First-principles data

[r2SCAN] hexagonal MgAuGa (P-62m): DOS within ~0.2 eV of EF = 0.272 states/eV per atom